First-principles data

Pt(acac)2 adsorbed on Si-terminated PtSi(011) (axes b < a < c), acac: acetylacetonate
functional: optB88-vdW//rev-vdW-DF2
remark: the same calculation in rev-vdW-DF2 missed its lab check on binding energies
adsorption free energy in the harmonic approximation at 200 °C and 10 Pa: -0.93 eV
adsorption free energy in the harmonic approximation at 300 °C and 10 Pa: -0.64 eV
adsorption free energy in the harmonic approximation at 400 °C and 10 Pa: -0.36 eV

MoO2F_ads on molybdenum (110)
functional: RPBE//rev-vdW-DF2
remark: the same calculation in rev-vdW-DF2 missed its lab check on binding energies
adsorption free energy in the harmonic approximation at 200 °C and 10 Pa: -2.41 eV
adsorption free energy in the harmonic approximation at 300 °C and 10 Pa: -2.13 eV
adsorption free energy in the harmonic approximation at 400 °C and 10 Pa: -1.85 eV

vtms adsorbed on Cu(111), vtms: vinyltrimethylsilane, SiC5H12
functional: r²SCAN+rVV10//rev-vdW-DF2
remark: the same calculation in rev-vdW-DF2 missed its lab check on binding energies
adsorption free energy in the harmonic approximation at 200 °C and 10 Pa: 0.40 eV
adsorption free energy in the harmonic approximation at 300 °C and 10 Pa: 0.67 eV
adsorption free energy in the harmonic approximation at 400 °C and 10 Pa: 0.93 eV

SiCl2 adsorption on Ni-terminated δ-Ni2Si(100), axes ordered b < a < c
functional: RPBE//rev-vdW-DF2
remark: the same calculation in rev-vdW-DF2 missed its lab check on binding energies
adsorption free energy in the harmonic approximation at 200 °C and 10 Pa: -0.55 eV
adsorption free energy in the harmonic approximation at 300 °C and 10 Pa: -0.29 eV
adsorption free energy in the harmonic approximation at 400 °C and 10 Pa: -0.04 eV

CH3CH2CH2CH3_ads on ruthenium (10-15)
functional: optB88-vdW//rev-vdW-DF2
remark: the same calculation in rev-vdW-DF2 missed its lab check on binding energies
adsorption free energy in the harmonic approximation at 200 °C and 10 Pa: 0.34 eV
adsorption free energy in the harmonic approximation at 300 °C and 10 Pa: 0.58 eV
adsorption free energy in the harmonic approximation at 400 °C and 10 Pa: 0.82 eV

cyclo[CH(SiH3)CHCHCHCH] adsorbed on Si-terminated IrSi(011) (axes b < a < c)
functional: r²SCAN+rVV10//rev-vdW-DF2
remark: the same calculation in rev-vdW-DF2 missed its lab check on binding energies; some starts fell apart, so it may be short-lived
adsorption free energy in the harmonic approximation at 200 °C and 10 Pa: -0.61 eV
adsorption free energy in the harmonic approximation at 300 °C and 10 Pa: -0.31 eV
adsorption free energy in the harmonic approximation at 400 °C and 10 Pa: -0.02 eV

AlCpI2 adsorbed on Al/Ir-terminated IrAl(110)
functional: rev-vdW-DF2
remark: this method missed its lab check on binding energies; some starts fell apart, so it may be short-lived
adsorption free energy in the harmonic approximation at 200 °C and 10 Pa: -2.09 eV
adsorption free energy in the harmonic approximation at 300 °C and 10 Pa: -1.77 eV
adsorption free energy in the harmonic approximation at 400 °C and 10 Pa: -1.45 eV

CH3N(CH3)CHCH2 adsorbed on Al/Ni-terminated NiAl(110)
functional: optB88-vdW//rev-vdW-DF2
remark: the same calculation in rev-vdW-DF2 missed its lab check on binding energies
adsorption free energy in the harmonic approximation at 200 °C and 10 Pa: 0.52 eV
adsorption free energy in the harmonic approximation at 300 °C and 10 Pa: 0.82 eV
adsorption free energy in the harmonic approximation at 400 °C and 10 Pa: 1.10 eV

SiCl4(ads) on TaSi2(10-12) with Si termination
functional: r²SCAN+rVV10//rev-vdW-DF2
remark: the same calculation in rev-vdW-DF2 missed its lab check on binding energies
adsorption free energy in the harmonic approximation at 200 °C and 10 Pa: 0.75 eV
adsorption free energy in the harmonic approximation at 300 °C and 10 Pa: 0.98 eV
adsorption free energy in the harmonic approximation at 400 °C and 10 Pa: 1.21 eV

C6H6 bound to the silicon-terminated (10-11) face of hexagonal-phase MoSi2
functional: optB88-vdW//rev-vdW-DF2
remark: the same calculation in rev-vdW-DF2 missed its lab check on binding energies
adsorption free energy in the harmonic approximation at 200 °C and 10 Pa: 0.50 eV
adsorption free energy in the harmonic approximation at 300 °C and 10 Pa: 0.71 eV
adsorption free energy in the harmonic approximation at 400 °C and 10 Pa: 0.92 eV

CpH adsorbed on Al-terminated RuAl(100)
functional: optB88-vdW//rev-vdW-DF2
remark: the same calculation in rev-vdW-DF2 missed its lab check on binding energies
adsorption free energy in the harmonic approximation at 200 °C and 10 Pa: -0.22 eV
adsorption free energy in the harmonic approximation at 300 °C and 10 Pa: 0.06 eV
adsorption free energy in the harmonic approximation at 400 °C and 10 Pa: 0.34 eV

MoOBr4 adsorbed on Mo/N-terminated β-Mo2N(001)
functional: rev-vdW-DF2
remark: this method missed its lab check on binding energies
adsorption free energy in the harmonic approximation at 200 °C and 10 Pa: -5.01 eV
adsorption free energy in the harmonic approximation at 300 °C and 10 Pa: -4.72 eV
adsorption free energy in the harmonic approximation at 400 °C and 10 Pa: -4.43 eV